Simulation summary

The recoil ejection of SiO2 from the surface of Si0.5Ge0.5(100)-(2×1), with one H on each dimer atom, then modified (added O: 3.3 per nm²) (kick along the outward normal to the group SiO2 as a whole with ligands that it shared with its neighbours, which has 1 Si-Ge, 1 Si-O and 2 O-Si bonds to the surface and whose Si lies 2.69 Å below the highest atom, 1.22 nm² cell at 0 K) was studied in r2SCAN molecular dynamics (remark: not checked against measurements), where its est. post-escape outward K.E. of SiO (recoil energy 16.15 eV) equals 0.32 eV and its est. post-escape outward K.E. of SiO (recoil energy 18.92 eV) equals 4.62 eV.